Computed values

- Rh (Fm-3m), Al-H pair (Al on Rh's site and interstitial H), 108-site supercell, 3.30 Å apart, sharing 3 host neighbours, H beside 6 Rh: DFT (r2SCAN) nearest H–Rh separation 1.94 Å